{"formula": "TiFeO₃", "sg": "R3̄c", "xc": "PBEsol+SOC", "remark": "not the ground state", "calculated band gap Eg [eV]": 0.00}